Simulation summary

## wurtzite GaN (No. 186), Li(Ga)-Zn(Ga) associate, charge -1, spin 1, about Cs symmetry, nucleus: N with 3 Ga at 1.91 to 1.92 Å and 1 Zn at 2.03 Å, 5.32 Å from the atom with the most spin
HSE06 hybrid DFT results
Np↑ − Np↓ in the atom's PAW sphere: 0.055 electrons

## HfO2 (No. 29), Zr(Hf)-v(O) associate, charge +1, spin 1/2, on the O site with 3 Hf at a mean 2.10 Å, about C1 symmetry, nucleus: O with 2 Hf at 2.05 to 2.15 Å and 1 Zr at 2.12 Å, 2.12 Å from the atom with the most spin
HSE06 hybrid DFT results
remark: the electron may be partly the host's own
Np↑ − Np↓ in the atom's PAW sphere: 0.014 electrons

## alpha-Al2O3 (No. 167), Ga(Al)-Cu(i) associate, charge 0, spin 1/2, about C3 symmetry, nucleus: O with 3 Al at 1.80 to 1.90 Å and 1 Cu at 2.16 Å, 2.31 Å from the atom with the most spin, mean of 3 alike
HSE06 hybrid DFT results
remark: this charge is never the stable one
Np↑ − Np↓ in the atom's PAW sphere: 0.082 electrons

## monoclinic Ga2O3, Ca(Ga)-Sn(Ga) associate, charge +1, spin 1/2, on the Ga site with 6 O at a mean 2.00 Å and the Ga site with 6 O at a mean 2.00 Å, about C1 symmetry, nucleus: O with 3 Ga at 1.84 to 1.97 Å, 2.78 Å from the atom with the most spin
HSE06 hybrid DFT results
Np↑ − Np↓ in the atom's PAW sphere: 0.061 electrons

## wurtzite AlN (P63mc), Zr on Al's site next to a vacancy of Al, charge +1, spin 3/2, about Cs symmetry, nucleus: N with 3 Al at 1.87 to 1.89 Å, with the most spin, mean of 2 alike
HSE06 hybrid DFT results
remark: the ground state is unsure
Np↑ − Np↓ in the atom's PAW sphere: 0.522 electrons

## monoclinic O2Zr, Ge(Zr)-Hf(Zr) associate, charge -1, spin 1/2, about C1 symmetry, nucleus: O with 1 Ge at 1.84 Å, 1 Zr at 2.07 Å and 1 Hf at 2.15 Å, 1.84 Å from the atom with the most spin
HSE06 hybrid DFT results
remark: this charge is never the stable one
Np↑ − Np↓ in the atom's PAW sphere: 0.064 electrons

## beta-N4Si3 (No. 176), Si(N)-Si(N) associate, charge +1, spin 1/2, on the N site with 3 Si at a mean 1.73 Å and the N site with 3 Si at a mean 1.73 Å, about C3 symmetry, nucleus: N with 3 Si at 1.78 Å, 5.29 Å from the atom with the most spin
HSE06 hybrid DFT results
remark: this charge is never the stable one
Np↑ − Np↓ in the atom's PAW sphere: 0.044 electrons

## alpha-quartz GeO2, Y(Ge)-v(O) associate, charge 0, spin 1/2, about C1 symmetry, nucleus: O with 2 Ge at 1.77 to 1.78 Å and 1 Y at 2.90 Å, 1.78 Å from the atom with the most spin
HSE06 hybrid DFT results
remark: this charge is never the stable one
Np↑ − Np↓ in the atom's PAW sphere: 0.082 electrons

## ZrSiO4 (I41/amd), La on Zr's site next to La on Zr's site, charge +2, spin 2, about C2 symmetry, nucleus: O with 1 Si at 1.66 Å, 1 Zr at 2.15 Å and 1 La at 2.73 Å, 5.14 Å from the atom with the most spin, mean of 2 alike
HSE06 hybrid DFT results
remark: the defect's images may have set the spin's place
Np↑ − Np↓ in the atom's PAW sphere: 0.426 electrons

## alpha-quartz O2Si (No. 154), Al(Si)-S(O) associate, charge 0, spin 1/2, about C1 symmetry, nucleus: O with 2 Si at 1.62 Å, 3.11 Å from the atom with the most spin
HSE06 hybrid DFT results
Np↑ − Np↓ in the atom's PAW sphere: 0.014 electrons

## ordered Hf0.5Zr0.5O2 (No. 7), W(Hf)-v(Zr) associate, polar orthorhombic phase, Hf and Zr in alternate (001) planes, charge -1, spin 1/2, about C1 symmetry, nucleus: O with 1 Hf at 2.12 Å, 1 Zr at 2.13 Å and 1 O at 2.22 Å, with the most spin
HSE06 hybrid DFT results
remark: this charge is never the stable one
Np↑ − Np↓ in the atom's PAW sphere: 0.669 electrons

## wurtzite OZn, Ag(Zn)-N(O) associate, charge +1, spin 1/2, about Cs symmetry, nucleus: O with 4 Zn at 1.94 to 1.98 Å, 4.08 Å from the atom with the most spin, mean of 2 alike
HSE06 hybrid DFT results
remark: this charge is never the stable one; the ground state is unsure
Np↑ − Np↓ in the atom's PAW sphere: -0.012 electrons